First-principles data

Calculations on pentakis(dimethylamido)tantalum adsorbed on amorphous Al2O3 with 7.2 OH per nm² (1.11 nm² cell) with r2SCAN+rVV10 (remark: crowded by its periodic images; includes a rearrangement of the surface; one patch of a glass that a learned potential made; the slab has a lower form) yield a closest Ta···O contact, Ta of the molecule to O of the surface of 2.10 Å, a closest N···Al contact, N of the molecule to Al of the surface of 1.99 Å, a maximum relative elongation of the molecule's Ta–N bonds on adsorption of 19 % and a Q_Bader(adsorbate) of -0.09 e.